Calculated properties

According to DD-RSH-CAM, Nb on Ge's site in alpha-quartz GeO2 [P3121] has a distance from the Nb atom to its nearest neighbour, O (charge +1) of 1.81 Å, a displacement of the Nb atom from the lattice site (charge +1) of 0.06 Å, a distance from the Nb atom to its nearest neighbour, O (charge 0) of 1.89 Å, a displacement of the Nb atom from the lattice site (charge 0) of 0.05 Å, a distance from the Nb atom to its nearest neighbour, O (charge -1) of 1.86 Å and a displacement of the Nb atom from the lattice site (charge -1) of 0.21 Å.